With LAK ΔSCF on r2SCAN geometries, we obtain for the O atom (of those within 4 Å) whose 1s level changes most at an O vacancy holding one H (charge -1; with two electrons trapped on metals) in amorphous In-Zn mixed oxide with a molar In-to-Zn ratio of 1:2 (remark: not checked against measurements; a learned potential made the glass; most sites may ionize in a larger cell; most sites are probably less stable than at charge +1) a scatter (1σ) of the core-level O 1s binding-energy shift (over 4 sites) of 0.64 eV.
With PBEsol, we obtain for the band of the Si-H stretch of SiH bonded to three Si (8 modes per cell) on Si(100)-(2×1), with one H on each dimer atom (1.2 nm² cell) (remark: not checked against measurements) an infrared intensity (per cell, field normal to the surface) of 110 km/mol.
Calculations on gaseous PHMe⁺ (singlet, cation of: hydrido(methyl)phosphorus) with ωB97X-D3(BJ) yield a zero-point energy of 1.177 eV, a lowest harmonic wavenumber of 320 cm-1 and a highest harmonic wavenumber of 3212 cm-1.
With r2SCAN, we obtain for CuBe [Pm-3m] (r2SCAN structure) a mean Fermi velocity of 12.3 ×10⁵ m/s.